Calculated properties

Q: What does HSE06@PBE give for ordered Sn0.5Si0.5O2 in Cmmm (strained +5.4% in shear between [100] and [001])?
A: The theoretical minimum direct band gap is 3.638 eV.

Task: estimate the PBEsol result for kalsilite (KAlSiO4) in P6_3 (under biaxial strain of +1% in the (0001) plane) (remark: without LO-TO splitting).
Answer: highest-frequency Γ mode without LO–TO splitting 1102 cm⁻¹

Task: estimate the PBEsol result for half-Heusler LiInSn in F-43m.
Answer: frequency of the lowest Γ-point optical mode (negative values denote imaginary frequencies) 157.0 cm⁻¹

Q: What does r2SCAN+D4 give for ordered MgS0.25Se0.25Te0.5 in P1 (remark: doubtful)?
A: The hole conductivity effective mass (directional harmonic mean) is 0.684 m_0.

Task: estimate the rev-vdW-DF2 result for MnHfO2Br2 in Pmm2 (ε_[010] = +2.4%, uniaxial).
Answer: V/N 20 Å³/atom

Task: estimate the PBE+U result for Re2MnO6 in P4_2/mnm.
Answer: maximum local spin moment 4.560 μ_B

Q: What does PBEsol give for Ta2GeTe in Imm2 (-3% biaxial strain in the (010) plane)?
A: The density of electronic states g(E) within roughly 0.2 eV on either side of the Fermi level is 0.242 states/eV per atom, the Fermi-surface average of vF is 3.463 10⁵ m/s, the strain energy is 25.68 meV/atom and the ⟨σ∥⟩ (tension positive) is -7.314 GPa.

Task: estimate the r2SCAN result for Zr5AgSn3 in P63/mcm.
Answer: theoretical VBM–CBM gap 0.0 eV